Computed values

At the HSE06 level, K3MnCO7P [P21/m] shows a calculated band gap of 5.11 eV.

At the r2SCAN level, NZP-type KZr2As3O12 shows a calculated band gap of 5.03 eV.

According to r²SCAN+U, CrSrKF6 [P-31c] has a distance to the next valence band of its spin of 0.00 eV and a distance to the valence top of the other spin of 2.30 eV.

At the r²SCAN+rVV10 level, SrPa2Se5 [I4/mcm] shows a site moments (Pa) of 0.84 μB.

According to r2SCAN, ZnBiO3 [P-1] has a shear modulus of 50.4 GPa, a Young's modulus of 130 GPa, a Poisson ratio of 0.29, a density of 8.59 g/cm³, a hydrostatic bulk modulus of 94.6 GPa and a universal anisotropy index of 0.85.

At the r2SCAN level, Ga2RhTi [Cmcm] shows an electrons per atom (filled shells, Ga 4p) of 2.3 and a band centre from the Fermi level (filled shells, Ga 4p) of -3.43 eV.

According to r²SCAN+U, Cr3GaMn2O8 [R-3m] has a calculated band gap of 2.79 eV.

At the r2SCAN level, GaRh4As [Pmc21] shows an electrons per atom (filled shells, As 4s) of 1.5, a band centre from the Fermi level (filled shells, As 4s) of -12.74 eV, an electrons per atom (filled shells, As 4p) of 3.2 and a band centre from the Fermi level (filled shells, As 4p) of -5.52 eV.